First-principles data

Crystal & Case & Functional & Remark & O 1s BE shift vs. mean O BE of the defect-free film [eV] \\
\hline
amorphous InGaZnO$_{4}$ & O atom (of a hydroxyl; neighbours In at 2.24 Å (which has 5 O), In at 2.28 Å (6 O), In at 2.40 Å (5 O); H at 0.973 Å; 0.97 Å from the defect) at interstitial H (charge -1; as a hydroxyl; nearest metals Zn at 2.4 Å, Zn at 2.6 Å, In at 2.8 Å, In at 2.8 Å and In at 2.9 Å) & HSE06 ΔSCF on r²SCAN geometries & a learned potential made the glass; it may ionize in a larger cell; metals trap two of the electrons, and in HSE06 such forms are almost never as stable as charge +1; without the cell's charged background, about 0.2 eV higher per unit of positive charge & 0.77 \\